Task: estimate the ωB97M-V/SMD//B3LYP-D4 result for the wet-etch step in which aqueous OH⁻ breaks the Si-O bond of the SiO2 cluster model Si(OH)2F-OSiH3 (no further explicit waters, etchant at 1 mol/L, associative path) (remark: this method missed its lab check; with so few waters the separated reactants lie too high, so the etchant seems too reactive).
Answer: Gibbs free energy of the reactant complex relative to the separated reactants at 25 °C -66.6 kJ mol⁻¹, G(TS1) − G(separated reactants) for Si–O bond formation with H transfer at 25 °C -13.1 kJ mol⁻¹, Gibbs free energy of the intermediate (adduct) relative to the separated reactants at 25 °C -81.4 kJ mol⁻¹, G_rel(TS2) at 25 °C (Si–O bond rupture, isolated reactants = 0) -36.9 kJ mol⁻¹ and G(product complex) − G(separated reactants) at 25 °C -60.0 kJ mol⁻¹

Q: What does r2SCAN+rVV10 on rescaled rev-vdW-DF2 geometries give for N in place of one Rh atom 1.8 Å below the Rh(100) surface (N relaxes off the site) (remark: the same calculation in rev-vdW-DF2 missed its lab check on pure metals)?
A: The ΔE_sub (N from NH3(g) − 3/2 H2(g), Rh to Rh(s)) is 1.53 eV and the seg. energy (ref. like site at depth 3.7 Å, negative favors this site) is -2.25 eV.